Simulation summary

formula & symmetry & case & theory & surface energy of the lowest termination of the easiest face at the N-rich limit [J/m²] & work function of the lowest termination of the easiest face at the N-rich limit [eV] \\
\hline
Zr8B5AsN4 & P63/mmc & rich: N & r2SCAN & 1.65 & 5.51 \\